a-InGaZnO4 at a low density of 5.53 g/cm³, O atom (bonded to 3 Ga; to 3 Ga and 1 Zn without the defect; 2.98 Å from the defect) at interstitial H (charge -1; as H on metal; nearest metals Zn at 1.7 Å, In at 1.9 Å, Ga at 3.1 Å, Ga at 3.4 Å and Zn at 3.4 Å) by LAK on r²SCAN geometries (remark: such values missed their lab check; a learned potential made the glass; usually not the lowest form at this charge) => oxygen-17 quadrupolar coupling C_Q 4.45 MHz
methylated amorphous SiO2 with 2.8 Si-CH3/nm² and 1.4 OH/nm² (model of SiOCH), reaction O-H* + CoCp(CO)2 → O-Co(CO)2* + CpH (CoCp(CO)2 = dicarbonyl(cyclopentadienyl)cobalt), 1.45 nm² cell by HSE06-D3(BJ)//r²SCAN+rVV10 (remark: r2SCAN+rVV10 missed its lab check on barriers; one patch of a glass that a learned potential made; the slab may have a lower form) => ΔE‡ (from the adsorbed state) 1.87 eV, apparent barrier (transition state vs. separated reactants) 1.05 eV